HSE06-D3(BJ)//r2SCAN+rVV10 gives the reaction O-H* + In(acac)3 → O-In(acac)2* + Hacac (first ligand exchange) on OH-covered wurtzite ZnO(0001) with 5.6 bridging OH groups per nm² (surface cell area 1.08 nm²) (remark: r2SCAN+rVV10 missed its lab check on barriers; a higher saddle may lie on the way; crowded by its periodic images; the polar slab has an unscreened field) an activation energy from the adsorbed state of 1.09 eV, an E_TS relative to separated reactants of -1.88 eV and an energy barrier of the reverse surface reaction, from adsorbed products of 0.09 eV.